| crystal | space group | case | functional | remark | result |
|---|---|---|---|---|---|
| hexafluoroacetylacetone (enol) adsorbed on Ru(0001), with a quarter layer of O in hcp hollows (2×2) | - | non-dissociative adsorption, θ = 0.99 nm⁻² | rev-vdW-DF2 | - | shortest C_ads–Ru_surf bond distance 2.12 Å |
| subsurface H_i in Rh(111) | - | 1.8 hydrogen atoms per nm², in the most stable of the sites lying 2.15 to 4.3 Å under the surface | rev-vdW-DF2 | this method missed its lab check on pure metals | energy change per hydrogen atom absorbed from H2 gas (negative if energy is released) 0.35 eV; energy relative to the H adatom 0.88 eV |
| the reaction Ta(N(CH3)2)2(NH3)* → Ta(N(CH3)2)2* + NH3* on N-terminated ε-TaN(10-11) | - | - | r²SCAN+rVV10//rev-vdW-DF2 | this method puts whole depositions too far uphill | reaction energy for separately adsorbed reactants and products -0.53 eV |
| InGaZnO4 | P2/m | indium–oxygen divacancy, Ga and Zn ordered in rows, charge 0, spin 1/2, on the In site with 6 O at a mean 2.19 Å and the O site with 3 In and 1 Zn at a mean 2.12 Å, about Cs symmetry, nucleus: Zn with 5 O at 1.97 to 2.20 Å, 2.02 Å from the atom with the most spin | HSE | - | quadrupole coupling constant of ⁶⁷Zn -7.58 MHz; quadrupole asymmetry parameter 0.56; ∫(ρ↑ − ρ↓) dV over the atom's Voronoi cell 0.007 electrons; N_s↑ − N_s↓ in the atom's PAW sphere -0.004 electrons; PAW-sphere p spin population of the atom -0.004 electrons; atomic d spin population ρ_d (PAW sphere) 0.015 electrons |
| HfCl4 adsorbed on the α-cristobalite SiO2 (101) surface with 2.4 OSiMe3 nm⁻² and 2.4 OH nm⁻² | - | non-dissociative adsorption, θ = 0.61 nm⁻² | r²SCAN+rVV10 | distant slab atoms move, so it may depend on the cell's size; one of several forms of this termination | adsorbate charge state from Bader charge analysis (net charge, electron gain negative) -0.02 e; E_vac(after adsorption) − E_vac(before adsorption) 0.49 eV |
| cyclo[CH2CH2CHCHCH] adsorbed on Sc/Si-terminated ScSi(010) (axes c < a < b) | - | - | r²SCAN+rVV10//rev-vdW-DF2 | the same calculation in rev-vdW-DF2 missed its lab check | ΔE_f [CH4(g)/H2(g) reference] 4.69 eV |
| amorphous In-Zn oxide (In:Zn = 1:1) | - | In atom (bonded to 6 O; 3.43 Å from the defect) at an O vacancy (charge 0; the missing O was bonded to 2 In and 2 Zn; nearest metals Zn at 1.6 Å, In at 2.0 Å, Zn at 2.1 Å, In at 2.3 Å and Zn at 3.4 Å) | r²SCAN | not checked against measurements; a learned potential made the glass; it may ionize in a larger cell; with the core hole its sign may differ | initial-state ΔBE(In 1s) vs. the In mean in the defect-free film -0.21 eV; initial-state indium 1s core-electron binding energy minus that of the same atom without the defect 0.00 eV |
| α-Al2O3 | R-3c | complex formed by N at the O position and an O-site vacancy, charge +2, spin 1/2, about C1 symmetry, nucleus: O with 4 Al at 1.86 to 2.03 Å, 2.5 Å from the atom with the most spin | PBEsol on HSE06 geometries | - | a_iso(¹⁷O) -7.82 MHz; ¹⁷O anisotropic hfi parameter (A∥ − a)/2 -6.33 MHz; C_Q(¹⁷O) 1.96 MHz; ∫(ρ↑ − ρ↓) dV over the atom's Voronoi cell 0.035 electrons |
| the gas-phase dissociation IrI → Ir + I | - | - | CCSD(T)//ωB97X-D3(BJ) | not checked against measurements; includes a large, rough spin-orbit shift | dissociation energy at 0 K 2.56 eV |
| In_Si–H complex near the Si(001)/SiO2 interface | - | Si side of interface 1, d = 3.6 Å | HSE | one site in one model; shallow levels aren't counted | stable charge state throughout the Si band gap 0.00 e |
| Al at the Σ3 (111)[1-10] symmetric tilt grain boundary in bcc Mo | - | substituting for Mo, 1.45 solute atoms per nm² | r²SCAN | - | closest Al-Mo approach 2.80 Å; aluminum solute charge by Bader partitioning 0.89 e; expansion normal to the boundary relative to the clean boundary 0.00 Å |
| clean RuAl(110) | - | surface Ru atom (bonded to 6 Al and 4 Ru, and to Cl of the adsorbate; level with the adsorbate-free surface's top heavy atom; one of 3 alike) beside reacted WOCl4 (split into Cl3OW (on Al and Ru) and Cl (on Al and Ru)), coverage = 1.00/nm2 | r²SCAN+rVV10 | other products may be lower | shortest Ru–Al bond length 2.48 Å; largest bond length d(Ru–Al) 2.63 Å; minimum Ru–Ru bond length 2.88 Å; maximum bond distance r_max(Ru–Ru) 3.08 Å; surface–adsorbate Ru–Cl bond length 2.47 Å |
| gas-phase dissociative ionization e⁻ + Al(iBu)3 → Al(iBu)2 + iBu⁺ (rearranged) + 2 e⁻ | - | - | B2GP-PLYP-D3(BJ)//ωB97X-D3(BJ) | not checked against measurements | thermochemical threshold at 0 K 9.80 eV |
| monoclinic HfO2 | P21/c | P at the O position, S = 1/2 center of charge +2 and roughly C1 symmetry, on the O site coordinated by 3 Hf at 2.08 Å on average | PBEsol on HSE06 geometries | this charge is never the stable one | spin population summed over all Hf atoms 0.15 electrons; spin population summed over all O atoms 0.34 electrons; spin population summed over all P atoms 0.51 electrons |
| a 5-atom Rh cluster on bare NiAl(110) | - | lowest form found, unreacted with the surface | r²SCAN+rVV10 | this method missed its lab check; a larger cell may hold a lower, longer shape | E_detach (one atom to an isolated adatom) 0.70 eV |
| SiHI2/t-WSi2(112) (Si-terminated) | - | - | RPBE//rev-vdW-DF2 | the same calculation in rev-vdW-DF2 missed its lab check; some starts fell apart, so it may be short-lived | formation energy E_f with respect to gaseous HI, SiH4 and H2 -1.79 eV |
| Ge monolayer on Si(001)-(2×1), bare except at the reaction site | - | reaction Cl* + H* → HCl(g) (recombinative desorption) at the two atoms of one dimer (Ge-Cl and Ge-H), 2.36 nm² slab cell | HSE06-D3(BJ)//r²SCAN+rVV10 | r2SCAN+rVV10 missed its lab check on barriers | forward activation energy 1.66 eV; barrier for the back reaction of the adsorbed products 0.09 eV; energetic span δE, max(E_j − E_i) with state j after state i, desorption included 1.93 eV |
| β-Si3N4 | - | complex formed by B at the Si position and a N-site vacancy, charge 0, on the N site with 3 Si at 1.73 Å, atom: Si with 3 N at 1.75 to 1.76 Å, 1.6 Å from the defect | HSE06 ΔSCF on r²SCAN geometries | such values missed their lab check; the frozen core may make Si's shifts 10 to 20% too large | Si 2p core-level binding energy shift from the defect-free crystal -0.32 eV |
| YSi | Cmcm | Si excess of 0.2 at.% | r²SCAN + transition-state theory with r²SCAN vibrations | this method missed its lab check on diffusion in compounds; a lower path may exist | E_a(Si, ∥ c, 300 °C) for net transport, non-tracer 2.03 eV; base-10 logarithm of the net-transport diffusion coefficient of silicon along [001], as distinct from its tracer value, in cm²/s at 100 °C -33.2; base-10 logarithm of the net-transport diffusion coefficient of silicon along [001], as distinct from its tracer value, in cm²/s at 300 °C -23.7; base-10 logarithm of the net-transport diffusion coefficient of silicon along [001], as distinct from its tracer value, in cm²/s at 400 °C -21.0; frequency factor D_0 for net transport of silicon along c, as distinct from tracer diffusion 1e-06 cm²/s; activation volume ΔV* of the net-transport diffusion coefficient of Si along c (not the tracer coefficient) 1.12 atomic volumes |
| Si(111), with one H on each top Si atom | - | etch step (*Si)GeH(OH)2 + HCl(g) → *SiH + GeHCl(OH)2(g) (HCl breaking the last Ge-Si back bond), 1.15 nm² cell | HSE06-D3(BJ)//r²SCAN+rVV10 | its k-points omit Γ, so the gap may be too wide | calculated band gap of the thin slab before the reaction step, including surface states 1.85 eV; E_HOMO (slab, before reaction, vs. vacuum) -5.38 eV; lowest unoccupied orbital energy of the initial slab on the absolute vacuum scale -3.52 eV; calculated band gap of the thin slab at the transition state, including surface states 1.86 eV; calculated HOMO–LUMO gap of the thin slab after the step (including surface states, any gaseous product removed) 1.85 eV; E_HOMO of the reacted slab (E_vac = 0, any gas product removed) -5.27 eV |
| B_Si at a Si dangling-bond site backed by three Si atoms near the Si(001)/HfO2 interface | - | 0.6 Å below the upper HfO2/Si(001) interface (interface 1), in the Si | HISS | one site in one model; not checked against measurements | passivation reaction energy (negative if exothermic) exchanging atoms with α-rhombohedral B and Si (Fermi level at mid-gap of Si) 0.73 eV |
| Br-transfer step from adsorbed AlBr3 to the W(110) surface, AlBr3* → AlBr2* + Br* | - | - | harmonic transition-state theory on r²SCAN+rVV10//rev-vdW-DF2 | the same calculation in rev-vdW-DF2 missed its lab check on barriers; a bond is so stretched that an adsorbate may be little more than its pieces | log10 of the backward rate constant in site⁻¹ s⁻¹ at 300 °C and unit coverages 5.1 |
| 2H-WSe2:Re (P63/mmc, [Re] = 6.7×10²⁰ cm⁻³, 4.17% of W sites) | - | bulk layered crystal, periodic array of neutral dopants, at the undoped r2SCAN+rVV10 lattice, site symmetry mm2 | r²SCAN+rVV10 | not checked against measurements; another form is close in energy, and other methods may prefer it | mean Δa/a_0 (free cell) -0.004 %; stress-free strain along c -0.045 %; lattice strain ε_⊥c for an unconstrained cell 0.017 %; relative change in lattice parameter per unit dopant concentration -0.06 Å³; calculated lattice-strain component of ΔE_g upon doping -0.002 eV |
| non-defect Hf-O bond near the interface of a-InGaZn4O7 covered by a-HfO2 | - | 0.9 Å into the amorphous HfO2 from interface 1, total charge 0, reaction: Hf-O + H2 → Hf-H + H-O | r²SCAN+rVV10 | one path at one site in one model; an end point may not be fully relaxed; the path dips below its start; not checked against measurements | reaction energy (negative = exothermic) -0.04 eV |
| gaseous Ge(NMe2) | - | name: (dimethylamido)germanium | ωB97M-V//ωB97X-D3(BJ) | not checked against measurements | vertical ionization energy 6.47 eV; adiabatic ionization potential 6.40 eV; vertical EA 0.06 eV |
| gaseous P(vinyl)3 | - | name: trivinylphosphine | binary-encounter-Bethe (BEB) theory on Hartree-Fock orbitals with an ωB97M-V threshold | not checked against measurements | total cross section for ionization by electron impact at 70 eV 17.9 Å²; total cross section for ionization by electron impact at 100 eV 17.2 Å²; total cross section for ionization by electron impact at 200 eV 13.3 Å²; total cross section for ionization by electron impact at 500 eV 7.70 Å²; total cross section for ionization by electron impact at 1000 eV 4.63 Å² |
| N on O's site in amorphous In-Ga-Zn oxide (In:Ga:Zn = 5:1:3) | - | at an O site originally bonded to Ga at 1.85 Å, Zn at 1.94 Å, Zn at 1.95 Å | HSE | a learned potential made the glass; not checked against measurements, and a related check on crystals missed; a single hole may be bound too weakly; one site in one model | (+1/0) thermodynamic transition level below the conduction band edge 0.75 eV; (0/-1) thermodynamic transition level below the conduction band edge 0.76 eV; (+1/0) thermodynamic transition level above the valence band edge 1.49 eV; (0/-1) thermodynamic transition level above the valence band edge 1.48 eV |
| rutile SnO2 | P42/mnm | Zr on Sn's site, neutral, averaged over directions | r²SCAN + T-matrix and Boltzmann transport | this method missed its lab check | lattice contribution to the thermal conductivity at 300 K with 1 × 10¹⁷ defects per cm³ 47.1 W/(m K); κ_ph (T = 300 K, n_def = 1 × 10¹⁸ cm⁻³) 47.1 W/(m K); κ_lat(300 K) at a defect concentration of 1×10¹⁹ cm⁻³ 46.7 W/(m K); lattice heat conductivity for 1 × 10²⁰ defects per cubic centimetre at 300 K 43.7 W/(m K); lattice thermal conductivity at 300 K for a defect concentration of 1 × 10²¹ cm⁻³ 32.3 W/(m K) |
| (10-16) symmetric tilt boundary about the [1-210] axis in hexagonal close-packed Os | - | - | RPBE | the same calculation in r2SCAN missed its lab check | grain boundary energy per unit area 1.943 J/m^2 |
| electron-induced breakup of a free Zn(OH) molecule into atomic zinc, the OH⁺ cation and 2 outgoing electrons | - | - | PBE0-D3(BJ)//ωB97X-D3(BJ) | not checked against measurements | thermochemical threshold at 0 K 14.73 eV |
| complex of substitutional C_B and a neighboring H adatom in an isolated h-BN monolayer | - | - | r²SCAN+rVV10 + SOC | the same atoms are lower as another defect; the conduction band edge is a weakly bound state; such values missed their lab check | (+2/0) thermodynamic transition level below the conduction band edge 6.19 eV |
| isolated neutral O–Ag atom pair | - | lowest electronic state found, unrestricted calculation | scalar-relativistic r²SCAN | - | expectation value of S² at a separation of 0.5 Å 0.76; expectation value of S² at a separation of 0.6 Å 0.76; expectation value of S² at a separation of 0.7 Å 0.76; expectation value of S² at a separation of 0.8 Å 0.75; expectation value of S² at a separation of 0.9 Å 0.75; expectation value of S² at a separation of 1 Å 0.75 |